DFT results

rocksalt chromium mononitride by rVV10 (remark: in its own antiferromagnetic order) -> net magnetic moment 0.00 μB per atom